Ag3In2Sn2(001) surface (C2/m), film 9.6 angstroms in thickness by HSE06 hybrid DFT (remark: doubtful) => DOS within ~0.2 eV of EF 0.317 states/eV per atom
Ti3GeN2 (P63/mmc) by HSE03 => DOS within ~0.4 eV of EF 0.369 states/eV per atom